Simulation summary

formula	space group	method	average QTAIM charge of Zr [e]	average QTAIM charge of Ni [e]	average QTAIM charge of Zn [e]
trigonal ZrNi8Zn3	P3m1, #156	DFT-r2SCAN	1.64	-0.33	0.33